First-principles data

La8CoRh2 (C2/m, No. 12) / r²SCAN / Drude plasma frequency 2.05 eV / root mean square (RMS) electron velocity on the Fermi surface 2.39 ×10⁵ m/s / product of resistivity and mean free path 30.3 ×10⁻¹⁶ Ω m² / minimum plasma energy ħω_p 1.95 eV / highest plasma frequency ωp in any direction 2.22 eV / electrical resistivity times electron mean free path (ρ·λ) for transport along the best axis 27.0 ×10⁻¹⁶ Ω m²
Hf6NiTe2 (P-62m, No. 189) / r²SCAN / B0 132 GPa
Ba2LaMg (P4mm) / r²SCAN / net magnetization 0.044 T / spin polarization at the Fermi level 44 %
AuZnIn (F-43m, No. 216) / r²SCAN / Drude plasma frequency 8.62 eV / root mean square (RMS) electron velocity on the Fermi surface 13.4 ×10⁵ m/s / product of resistivity and mean free path 9.12 ×10⁻¹⁶ Ω m²
SrAgZn (C2/m, No. 12) / r²SCAN / R(450 nm) 69 % / R(550 nm) 69 % / R(633 nm) 64 % / R(650 nm) 64 %
CuP4S3Br (P-1, No. 2) / r2SCAN+rVV10 / Cu 3d electron count per atom (filled states) 9.7 / DOS-weighted average of E − E_VBM over occupied Cu 3d states -1.82 eV / P 3p electron count per atom (filled states) 3.2 / S 3p electron count per atom (filled states) 4.3 / Br 4p electron count per atom (filled states) 5.6 / DOS-weighted average of E − E_VBM over occupied Br 4p states -2.47 eV
Na2ScCrF8 (Cmmm, No. 65) / HSE / largest magnitude of the magnetisation integrated over one Cr-centred atomic sphere 2.40 Bohr magnetons
ordered TiNiPdIn0.5Al0.5 (P-4m2, No. 115) / r²SCAN / interband part of Im ε(ω) at a photon energy of 0.5 eV 56 / interband part of Im ε(ω) at a photon energy of 0.75 eV 44 / interband part of Im ε(ω) at a photon energy of 1 eV 29 / interband part of Im ε(ω) at a photon energy of 1.25 eV 18 / interband part of Im ε(ω) at a photon energy of 1.5 eV 17 / interband part of Im ε(ω) at a photon energy of 2 eV 18